[r2SCAN] Ti3ZnB4 (#47): lattice parameter a = 3.027 Å, cell length b = 3.244 Å, c lattice constant = 8.244 Å, mass density = 5.174 g cm⁻³, ⟨d_NN⟩ = 2.044 Å